First-principles data

Compound, Space group, Case, Functional, Remark, Result
CaS2C2O6H6, No. 148, on the lattice of CaS2C2O6F6, rev-vdW-DF2, doubtful, harmonic mean of the directional hole effective masses 5.252 m_e
H2KO3PSe, No. 8, -, MACE-MPA-0 (machine-learned potential), -, E_f -1.58 eV per atom
Sr2TiBiS6, R-3, -, AM05, doubtful: it includes the strain energy of another functional's geometry, E_f -1.25 eV per atom
Ag2In2GaSn3, C222, -, DFT-PBEsol, -, calculated electronic band gap 0.00 eV
ordered PbS0.25Se0.25Te0.5, No. 69, -, TPSS, doubtful: it includes the strain energy of another functional's geometry, E_f -0.47 eV per atom
Cu2Se2SnTe2Zn, No. 1, P1 order with 67% unlike pairs, DFT-PBEsol, -, lattice parameter along the a axis 5.869 Å; unit-cell parameter b 5.871 Å; lattice constant c 7.171 Å; ρ_calc 5.955 g/cm3; mean nearest-neighbor separation 2.466 Å
Ta4Nb5, P-3m1, -, SG4, -, E_f 0.00 eV per atom
Cs2SiZn, No. 63, -2% biaxial strain in the (001) plane, BEEF-vdW, -, calculated direct band gap 0.733 eV